Simulation summary

Compound, Space group, Case, Functional, Volume [Å³ per atom]
HfPd2Zr3, P4mm, -, HSE06, 19.9
MgNOSc, P4/mmm, at a pressure of 7.5 GPa, WC, 10.2
MgO2Zn, P-4m2, -, rigid-ion Morse (force field), 11.9
AsGa2PS6Se2, P1, -, PET-OMAD-S (machine-learned potential), 23.4